First-principles data

Ca2ZnAl7 [No. 99] | DFT-r2SCAN | reflectance (450 nm): 65 % | reflectance (550 nm): 61 % | reflectance (633 nm): 59 % | reflectance (650 nm): 58 %
ErNiAl [No. 189] | DFT-r2SCAN | reflectance (450 nm): 53 % | reflectance (550 nm): 55 % | reflectance (633 nm): 50 % | reflectance (650 nm): 49 %
Pd2Au3Bi2 [No. 2] | DFT-r2SCAN | reflectance (450 nm): 57 % | reflectance (550 nm): 61 % | reflectance (633 nm): 61 % | reflectance (650 nm): 61 %
Ba2Pd3Ga4Ge [No. 115] | DFT-r2SCAN | reflectance (450 nm): 50 % | reflectance (550 nm): 64 % | reflectance (633 nm): 67 % | reflectance (650 nm): 67 %
BaSrIn [Pnma] | DFT-r2SCAN | reflectance (450 nm): 39 % | reflectance (550 nm): 53 % | reflectance (633 nm): 56 % | reflectance (650 nm): 57 %
Ba3Rh4Si16 [I4/mmm] | DFT-r2SCAN | reflectance (450 nm): 49 % | reflectance (550 nm): 49 % | reflectance (633 nm): 53 % | reflectance (650 nm): 54 %
BaRhBi [C2/m] | r2SCAN+rVV10 | reflectance (450 nm): 37 % | reflectance (550 nm): 43 % | reflectance (633 nm): 49 % | reflectance (650 nm): 49 %
Mg4TiNb3N8 [R-3m] | DFT-r2SCAN | reflectance (450 nm): 34 % | reflectance (550 nm): 25 % | reflectance (633 nm): 15 % | reflectance (650 nm): 13 %